According to DFT (LDA), Cs2AgCoI2Cl4 in C2/m (remark: doubtful: it includes the strain energy of another functional's geometry) has a Cs2AgCoCl6–Cs2AgCoI6 mixing energy (P-3m1 endmembers as reference) of 2.164 meV per atom.